Calculated properties

CdAs (Pbca), (010) surface, 3.9 Å film by HSE06@PBE → ionization potential 4.96 eV
orthorhombic ZnGeN₂ (100), film thickness 5.4 Å by LDA → ionization potential 5.84 eV
rhombohedral InTe (R3m, #160), two-dimensional (2D) nanosheet, 3-layer slab by HSE06 (remark: doubtful) → ionization potential 5.17 eV
trigonal ordered Sc₀.₅In₀.₅N (112̄0) (P3m1, #156), film thickness 3.5 Å by LDA → ionization potential 4.59 eV
rhombohedral ordered AlP₀.₄As₀.₆ (112̄0) (R3m, #160), film thickness 4.0 Å by AM05 → ionization potential 5.66 eV
1T-SnSe₂, two-dimensional (2D) nanosheet, 2-layer slab by PBE+D3 → ionization potential 6.10 eV
monoclinic W₂SSe₂Te (Cm, #8), two-dimensional (2D) nanosheet, 2-layer slab by HSE06@PBE (remark: doubtful) → ionization potential 4.23 eV
orthorhombic In₃Ga₂P₄As (010) (Imm2, #44), film thickness 6.1 Å by PBEsol → ionization potential 4.94 eV
monoclinic InSe, two-dimensional (2D) nanosheet, 4-layer slab by LAK → ionization potential 5.71 eV
orthorhombic Sn₂AsBr (Pmn2₁, #31), two-dimensional (2D) nanosheet, 2-layer slab by vdW-DF-cx → ionization potential 5.20 eV
rhombohedral ordered Ga₀.₅Al₀.₅Sb (112̄0) (R3m, #160), film thickness 10.9 Å by PBE → ionization potential 4.51 eV
monoclinic ordered Hf₀.₇₅Zr₀.₂₅S₂ (P2/m, #10), two-dimensional (2D) nanosheet, 1 monolayer by rev-vdW-DF2 → ionization potential 6.59 eV
GaAlSbBi, (112̄0) thin film, ~9 Å thick, indexed on the ordered crystal's axes by r2SCAN → ionization potential 4.61 eV
cubic AlN (001) (Fm3̄m, #225), film thickness 4.0 Å by PBE0@PBE → ionization potential 6.16 eV; vs measured: AlN (P63mc): ionisation energy 9.5 eV (air-exposed epitaxial film, unchanged after sputter and anneal, synchrotron ARUPS)
corundum-type In2O3 (R-3c), (0001) surface, 4.8 Å film by HSE06 → ionization potential 6.54 eV; vs measured: In2O3 (Ia-3): ionisation energy 8.15 eV
PbBi₂Te₄, two-dimensional (2D) nanosheet by PW91 → ionization potential 5.45 eV
alpha-Sn (001), hydrogen-terminated film, 16.3 Å thick by PBEsol → ionization potential 4.56 eV
BaMgC2O6 (R-3m), (11-20) surface, 5.1 Å film by PBE+D3(BJ) → ionization potential 6.34 eV
tetragonal InAl₂Sb₃ (100) (I4̄m2, #119), film thickness 11.1 Å by HSE06 → ionization potential 5.10 eV
GeSiO4 (I41md), (110) surface, 4.3 Å film by PBEsol → ionization potential 8.69 eV
monoclinic ordered W₀.₅Mo₀.₅O₃ (Pm, #6), two-dimensional (2D) nanosheet, 2-layer slab by LDA (remark: doubtful) → ionization potential 9.07 eV
orthorhombic HfSiO₄ (010) (Cmmm, #65), film thickness 13.0 Å by revTPSS → ionization potential 7.25 eV
trigonal Ga₃As₂Sb (112̄0) (P3m1, #156), film thickness 4.1 Å by RPBE → ionization potential 4.91 eV
Bi₂Sb₂SeTe₅, two-dimensional (2D) nanosheet by r2SCAN → ionization potential 5.38 eV